First-principles data

Mo(110) (bare) vs. amorphous Al2O3 (bare), initial uptake of bis(ethylbenzene)molybdenum with no inhibitor, precursor supplied at 10 Pa | transition-state theory on r2SCAN+rVV10 (no better than guessing on published processes) (remark: this method missed its lab check on sticking probabilities; first steps on ideal surfaces, not a film's selectivity; one patch of a glass that a learned potential made; the limits are for a further step that takes 1 s or no time; this approach missed its lab check on selectivity; uptake on Mo(110) may be too high; uptake on bare Al2O3 is rough) | lower limit of log10 of the uptake rate on Mo(110) over that on bare Al2O3 (150 °C) 0.0 | lower limit of log10 of the uptake rate on Mo(110) over that on bare Al2O3 (250 °C) 0.0 | upper limit of log10 of the uptake rate on Mo(110) over that on bare Al2O3 (150 °C) 5.5 | upper limit of log10 of the uptake rate on Mo(110) over that on bare Al2O3 (250 °C) 6.0